1. m-HfO2, tin on the hafnium site complexed with tantalum on the hafnium site, in its lowest form at each charge: r2SCAN (remark: not checked against measurements) relaxation volume (charge +1, Fermi level at the valence band top) -3.0 Å³, relaxation volume (charge +1, Fermi level at the conduction band bottom) -2.1 Å³, slope of the formation energy with tensile biaxial strain in the (001) plane (charge +1, Fermi level at the valence band top) 125 meV/%, slope of the formation energy with tensile strain under uniaxial stress along [100] (charge +1, Fermi level at the valence band top) 57 meV/%
2. otherwise clean GaAs(110), reaction CH3* + H* → CH4(g) (recombinative desorption) at two bonded surface atoms (Ga-CH3 and N-H), 1.35 nm² cell: transition-state theory on r²SCAN+rVV10 (remark: this method missed its lab check on barriers) log10 of the rate constant of crossing the barrier in s⁻¹ (400 °C) -1.0, log10 of the rate constant of crossing the barrier in s⁻¹ (550 °C) 1.6, log10 of the rate constant of crossing the barrier in s⁻¹ (700 °C) 3.4
3. initially clean MgO(100) with 11.4 nm⁻² O exchanged for S, 1.41 nm² cell: r²SCAN+rVV10 (remark: a rebuilt layer, which a real surface needn't reach; the slab may be too thin) mean Bader charge before the modification (lifted surface Mg bonded to 4 S of the added atoms) 1.74 e, mean Bader charge after the modification (lifted surface Mg bonded to 4 S of the added atoms) 1.67 e
4. elementary step Rh(CH2CHCH2)(CO)2* → Rh(CO)2* + CH2CHCH2* on the Al/Rh termination of RhAl(110) in the presence of 15.8 preadsorbed Rh atoms/nm², 1.01 nm² cell: harmonic transition-state theory on optB88-vdW//rev-vdW-DF2 (remark: the same calculation in rev-vdW-DF2 missed its lab check on clean surfaces' barriers; it may split as it lands; the saddle is mainly another motion than the bond's breaking; may be too fast, as any rise to the separated fragments isn't counted) log10 of the forward rate constant in s⁻¹ (200 °C) -0.6, log10 of the forward rate constant in s⁻¹ (300 °C) 1.7, log10 of the forward rate constant in s⁻¹ (400 °C) 3.3
5. ordered Hf0.5Zr0.5O2 [Pc], tungsten on the hafnium site complexed with interstitial hydrogen, net spin 1 μB at charge 0 and 2 μB at charge -1, in a metastable form at charge -1: r2SCAN (remark: such energies were too low in their lab check) vertical photoionization energy (electron release from charge -1) 2.32 eV
6. single Ti adatom at a close-packed step of fcc Co(100): transition-state theory on r²SCAN+rVV10 with RPBE's prefactor (remark: this method missed its lab check on barriers; only a scale, as the barrier is under 3 kT) rate per path of hopping along the step's foot (250 °C) 1.7e+11 s⁻¹, rate per path of hopping along the step's foot (400 °C) 3.1e+11 s⁻¹
7. Mn impurity in a Σ3 [1-10](112) symmetric tilt boundary of FCC Cu, substituting for Cu, 6.39 solute atoms per nm²: r²SCAN + Landauer transport (remark: this method missed its lab check on pure metals' clean boundaries; what a magnetic solute adds depends strongly on the functional; may not be converged) specific resistance of one spin channel alone (spin up) 0.221 fΩ m², specific resistance of one spin channel alone (spin down) 0.872 fΩ m²
8. clean GaAs(110) surface after uptake of 17.7 Cl atoms/nm², reaction 1/2 Cl2(g) → Cl(surface), 1.35 nm² cell: RPBE//r²SCAN+rVV10 (remark: r2SCAN+rVV10 missed its lab check on metals; a rebuilt layer, which a real surface needn't reach) mean reaction energy (from 13.3 per nm² up to this coverage) -0.64 eV
9. hexagonal B2Ta [P6/mmm], iron diffusion via vacancies, on Ta's site, paired with a vacancy of Ta: optB86b-vdW on r²SCAN geometries (remark: not checked against measurements; an upper bound; activation energies built on it missed their lab check) migration barrier (within the (001) plane) 4.71 eV, upper bound on the migration barrier (in all three dimensions) 6.69 eV, top of the highest hop in which the guest moves (above the lowest guest-vacancy pair) 1.72 eV
10. trigonal Al3Cu2 [P-3m1]: RPBE on rescaled r²SCAN geometries (remark: not checked against measurements) bulk ballistic conductance per area at 300 K (along [10-10]) 0.618 ×10¹⁵ S/m²
11. aqueous oxidation of the Si-Si bond of SiH-Si at a corner of a ten-atom cage cut from silicon and capped with H, as on a (111) face (a cluster model of silicon) by H2SO5, 3 further explicit waters, etchant at 1 mol/L, its parts already together, one-step oxidation: ωB97M-V/SMD//B3LYP-D4 (remark: this method missed its lab check) Gibbs energy barrier at 25 °C (largest rise from the reactants or any minimum reached first) 141.9 kJ/mol, log10 of the Eyring rate per bond in s⁻¹ (25 °C, 1 mol/L of preassociated etchant) -12.1
12. a-InGaZnO (In:Ga:Zn = 1:3:6), Zn atom (bonded to 4 O at 1.93 to 2.11 Å), defect-free, quenched sample 8: HSE06 on r²SCAN geometries (remark: such values missed their lab check; a learned potential made the glass) quadrupole coupling C_Q of ⁶⁷Zn -24.9 MHz